DFT results

We ran DFT-r2SCAN on Si diffusing along the (10-12)[1-210] STGB of hcp Ru (remark: this method missed its lab check) and found that its segregation energy from its most stable site in bulk Ru (negative if bound) is -1.07 eV.
We ran DFT-r2SCAN on a Zn atom (bonded to 4 O; 2.72 Å from the defect) at an O vacancy with one H 3.7 Å away (charge -1; as H on metal; the missing O was bonded to 1 In, 1 Ga and 2 Zn; the metals nearest to the vacant site are Ga at 1.2 Å, Ga at 1.7 Å, Ga at 2.8 Å, Zn at 3.0 Å and In at 3.3 Å) in non-crystalline InGaZnO4 formed by cooling at 3 kelvin per picosecond (remark: not checked against measurements; a learned potential made the glass; it may ionize in a larger cell; metals trap two of the electrons, and in HSE06 such forms are almost never as stable as charge +1; without the cell's charged background, about 0.2 eV higher per unit of positive charge; with the core hole its sign may differ) and found that its initial-state Zn 1s binding-energy shift (relative to its element's mean in the defect-free film) is 0.36 eV and its initial-state Zn 1s binding-energy shift (relative to the same atom without the defect) is 0.14 eV.
We ran DD-PBE0 on HSE06 geometries on a pair made of titanium on the silicon site and carbon on the silicon site in β-Si3N4 (charge -1, spin 1/2, about Cs symmetry, nucleus: Si with 4 N at 1.68 to 1.76 Å, 3.01 Å from the atom with the most spin, mean of 2 alike) and found that its net spin on the atom (in its Voronoi cell) is 0.009 electrons.
We ran HISS on amorphous gallium zinc oxide (Ga:Zn = 5:1 in atomic ratio) with interstitial oxygen (remark: a learned potential made the glass; not checked against measurements; it may sooner change its charge at most sites; a lower hop is often missed) and found that its standard deviation over sites of the lowest single-hop barrier (charge 0, the O-O bond passes to another pair of O) is 0.30 eV.
We ran LC-ωPBE-D3(BJ)/SMD//B3LYP-D4 on Sn–O bond cleavage in SnF3-OSn(OH)3 (a cluster model of SnO2) by H2O2 in aqueous solution with the reagent's O–O bond left intact (3 further explicit waters, etchant at 1 mol/L, a path on which the metal first binds the new group) (remark: this method missed its lab check; the change with temperature is unreliable; the metal has fewer neighbors than in many solids, so may react far more easily than its film; the metal may hold too few waters; ωB97M-V's barriers on metals are below measured ones; forms with a further bridge, which can be much lower, were left out) and found that its log10 of the Eyring rate per bond in s⁻¹ (80 °C, 1 mol/L of etchant) is 3.7.
When one Xe atom in amorphous H12Si108 (a-Si:H, 10 at.% H) (at one cell's lowest site, centred 2.34 Å from the nearest atom of the undisturbed glass, closest contact Xe to H 2.60 Å) is calculated with PBE0-D3(BJ) on r²SCAN+rVV10 geometries (remark: not checked against measurements; a learned potential made the glass), the solution energy (from the free gas, negative if bound) is 0.16 eV.
We ran transition-state theory on r²SCAN+rVV10 with PBEsol's prefactor on a single Co adatom on a coherently strained Cu bilayer on a substrate of Rh(111) (remark: not checked against measurements; the program warned about an electronic state; the slab's magnetism may be an artefact; the added element's arrangement is assumed; only a scale, as the barrier is under 3 kT) and found that its rate per path of hopping in the easiest direction (25 °C) is 1.6e+12 s⁻¹, its rate per path of hopping in the easiest direction (100 °C) is 1.8e+12 s⁻¹, its rate per path of hopping in the easiest direction (250 °C) is 2.1e+12 s⁻¹ and its rate per path of hopping in the easiest direction (400 °C) is 2.3e+12 s⁻¹.
We ran RPBE at r²SCAN's lattice on a pair made of a native oxygen interstitial and aluminum on the yttrium site in cubic Y2O3 (charge -2, C1 symmetry, local vibrational mode: the 2nd highest of 5, mainly a stretch of O-Al) (remark: its lab check passed, but had no case like this) and found that its harmonic wavenumber is 696 cm-1.
When a surface O atom (bonded to H and 2 Zn; accepting an H bond from O; 0.2 Å above the adsorbate-free surface's top heavy atom) beside intact adsorbed SiF4 on hydroxylated w-ZnO(0001) with a bridging OH coverage of 5.6 nm⁻² (coverage 0.92 per nm²) is calculated with PBEsol ΔSCF on r²SCAN+rVV10 geometries (remark: its lab check passed, but had no case like this; the slab has an unscreened polarization field; the slab's own field lowers the top's lines by roughly 0.2 eV against the substrate's; a bond of the surface opens), the core-level O 1s binding energy (from the vacuum level of the adsorbate-free surface, calibrated to one measured line) is 534.74 eV and the core-level O 1s binding-energy shift (relative to the substrate's own line) is 1.22 eV.
We ran HISS on an O vacancy in the interfacial region of orthorhombic HfO2(100) on amorphous SiO2 (1.8 Å into the orthorhombic HfO2 from interface 1, at a site bonded to 3 Hf) (remark: one site in one model; the defect moves or rebonds away from this site; the same calculation in HSE06 missed its lab check) and found that its transition level above valence band of orthorhombic HfO2 (+2/0) is 5.72 eV.
When an O atom (bonded to 4 Zn at 1.80 to 2.25 Å) in amorphous oxide of Ga and Zn in the atomic ratio 1:5 (defect-free, quenched sample 3) is calculated with r²SCAN with semicore states (remark: such values missed their lab check; a learned potential made the glass; the sign means little, as η is near 1), the quadrupole coupling C_Q of ¹⁷O is 2.57 MHz.
We ran DFT-r2SCAN on an In vacancy near the interface of Al2O3 on cation-terminated In0.5Ga0.5As(001) (0.3 Å into the In0.5Ga0.5As from interface 2, the lower cation-terminated (001) face of In0.5Ga0.5As against Al2O3, at a site bonded to 2 As + 3 O) (remark: one site in one model; the defect moves or rebonds away from this site; includes a wider rearrangement of the stack; not converged with the cell's size; the same calculation in HSE06 missed its lab check) and found that its transition level above valence band of In0.5Ga0.5As (+1/-1) is 0.14 eV.